Al6As2PSb3 (Cm, no. 8)
functional: r2SCAN+rVV10
remark: doubtful: it includes the strain energy of another functional's geometry
excess enthalpy over a mechanical mixture of R3m Al2AsSb and R3m Al2PSb: -0.512 meV/atom

Al8AsP3Sb4 (R3m, no. 160)
functional: PBE+D3(BJ)
remark: doubtful: it includes the strain energy of another functional's geometry
excess enthalpy over a mechanical mixture of R3m Al2AsSb and R3m Al2PSb: 1.154 meV/atom

Al6AsP2Sb3 (Cm, no. 8)
functional: DFT (PBEsol)
remark: doubtful: it includes the strain energy of another functional's geometry
excess enthalpy over a mechanical mixture of R3m Al2AsSb and R3m Al2PSb: -0.493 meV/atom

Al8As3PSb4 (R3m, no. 160)
functional: rSCAN
remark: doubtful: it includes the strain energy of another functional's geometry
excess enthalpy over a mechanical mixture of R3m Al2AsSb and R3m Al2PSb: 1.054 meV/atom